First-principles data

cubic Rh2NiGe (Fm-3m) by PBEsol+DMFT -> largest lasting moment of a d shell in the paramagnet 0.611 μB, largest instantaneous moment of a d shell 1.188 μB, mass enhancement of the quasiparticles 2.156
rhombohedral Li2OsCl6 (R-3), two-dimensional (2D) nanosheet, 1-layer by TM -> work function 6.12 eV
MoWIr4Al2 (P4/mmm) by PBEsol -> density of states within about 0.4 eV of the Fermi level 0.344 states/eV per atom
hexagonal Ti4ZnN3 (P63/mmc) by PET-OMat-S (machine-learned potential) -> elastic constant C44 87.31 GPa, Poisson's ratio (Hill average) 0.256